amorphous InGaZnO4 with 6.9 OH per nm², butanethiol adsorbed, 1.16 nm² cell, gas at 10 Pa by transition-state theory on r2SCAN+rVV10 (remark: not checked against measurements; one patch of a glass that a learned potential made; the slab has a lower form) → log10(θ) at adsorption-desorption equilibrium for the intact molecule, 250 °C, reactions ignored -5.0
clean (100)-oriented TiN surface, (2,4-dimethylpentadienyl)(ethylcyclopentadienyl)ruthenium adsorbed, 1.16 nm² supercell, gas pressure 10 Pa by transition-state theory on rev-vdW-DF2//r2SCAN+rVV10 (remark: not checked against measurements) → log10(θ) at adsorption-desorption equilibrium for the intact molecule, 250 °C, reactions ignored -5.5
amorphous Si3N4 with surface densities of 4.3 NH2 and 4.3 NH per nm², tricarbonyl(trimethylenemethane)ruthenium adsorbed on a full inhibitor layer of butylamine (bound by BuNH2 → C4H11N*; 1.7 per nm²), 1.16 nm² supercell, gas pressure 10 Pa by transition-state theory on ωB97M-V//r2SCAN+rVV10 (remark: not checked against measurements; one patch of a glass that a learned potential made; the reference layer relaxed to a lower form; the slab has a lower form; with estimated vibrations) → log10(θ) at adsorption-desorption equilibrium for the intact molecule, 250 °C, reactions ignored -6.1
a-Al2O3 (7.2 OH/nm²), MoCl5 adsorbed on a full inhibitor layer of butylphosphonic acid (bound by BuPO3H2 + OH* → PC4H10O3* + H2O; 5.4 per nm²), less one molecule per cell,, 1.11 nm² supercell, gas pressure 10 Pa by transition-state theory on optB88-vdW//r2SCAN+rVV10 (remark: not checked against measurements; one patch of a glass that a learned potential made; the reference layer relaxed to a lower form; the slab has a lower form; with estimated vibrations) → log10(θ) at adsorption-desorption equilibrium for the intact molecule, 400 °C, reactions ignored -4.8
bare W(110), H2O adsorbed on a full inhibitor layer of acetylacetone (enol) (bound by Hacac → C5H7O2* + ½ H2; 2.7 per nm²), 1.48 nm² cell, gas at 10 Pa by transition-state theory on rev-vdW-DF2//r2SCAN+rVV10 (remark: r2SCAN+rVV10 missed its lab check on layers' densities and losses) → log10(θ) at adsorption-desorption equilibrium for the intact molecule, 250 °C, reactions ignored -10.1
hydroxylated m-ZrO2(-111) with 4.5 bridging OH/nm², bis(ethylcyclopentadienyl)ruthenium adsorbed on a full inhibitor layer of acetylacetone (enol) (bound by Hacac + OH* → C5H7O2* + H2O; 3.0 per nm²), less one molecule per cell,, 1.33 nm² supercell, gas pressure 10 Pa by transition-state theory on optB88-vdW//r2SCAN+rVV10 (remark: not checked against measurements; the reference layer relaxed to a lower form; with estimated vibrations) → log10(θ) at adsorption-desorption equilibrium for the intact molecule, 250 °C, reactions ignored -4.3
methyl-functionalized amorphous SiO2 (model of SiOCH) with 2.8 Si-CH3/nm² and 1.4 OH/nm², SiCl4 adsorbed, 1.45 nm² supercell, gas pressure 10 Pa by transition-state theory on rev-vdW-DF2//r2SCAN+rVV10 (remark: not checked against measurements; one patch of a glass that a learned potential made; the slab may have a lower form) → log10(θ) at adsorption-desorption equilibrium for the intact molecule, 250 °C, reactions ignored -8.4
a-WO3 surface (4.1 OH nm⁻²) representing the native oxide of tungsten, MoO2Cl2 adsorbed on a full inhibitor layer of butanethiol (bound by BuSH + OH* → C4H9S* + H2O; 4.1 per nm²), 1.46 nm² supercell, gas pressure 10 Pa by transition-state theory on optB88-vdW//r2SCAN+rVV10 (remark: not checked against measurements; one patch of a glass that a learned potential made; with estimated vibrations) → log10(θ) at adsorption-desorption equilibrium for the intact molecule, 400 °C, reactions ignored -7.4
bare Mo(110), MoCl5 adsorbed on a full inhibitor layer of trimethoxy(propyl)silane (bound by Si(nPr)(OMe)3 → SiC5H13O2* + CH2O* + ½ H2; 2.0 per nm²), less one molecule per cell,, 1.54 nm² cell, gas at 10 Pa by transition-state theory on rev-vdW-DF2//r2SCAN+rVV10 (remark: not checked against measurements; its electronic state is in doubt; with estimated vibrations) → log10(θ) at adsorption-desorption equilibrium for the intact molecule, 400 °C, reactions ignored 0.0
a-HfO2 (6.7 OH/nm²), bis(cyclopentadienyl)dimethylhafnium adsorbed on a full inhibitor layer of butanethiol (bound by BuSH + OH* → C4H9S* + H2O; 3.3 per nm²), less one molecule per cell,, 1.19 nm² supercell, gas pressure 10 Pa by transition-state theory on rev-vdW-DF2//r2SCAN+rVV10 (remark: not checked against measurements; one patch of a glass that a learned potential made; with estimated vibrations) → log10(θ) at adsorption-desorption equilibrium for the intact molecule, 250 °C, reactions ignored -7.6
bare Cu(111) surface, tricarbonyl(2,3-dimethylbutadiene)ruthenium adsorbed on a full inhibitor layer of 3-hexyne (bound by hexyne → C6H9* + ½ H2; 2.7 per nm²), less one molecule per cell,, 1.48 nm² supercell, gas pressure 10 Pa by transition-state theory on r2SCAN+rVV10 (remark: not checked against measurements; with estimated vibrations) → log10(θ) at adsorption-desorption equilibrium for the intact molecule, 250 °C, reactions ignored -6.9
Si(100)-(2×1), with one H on each dimer atom, SnCl4 adsorbed, 1.18 nm² cell, gas at 10 Pa by transition-state theory on rev-vdW-DF2//r2SCAN+rVV10 (remark: not checked against measurements) → log10(θ) at adsorption-desorption equilibrium for the intact molecule, 250 °C, reactions ignored -9.5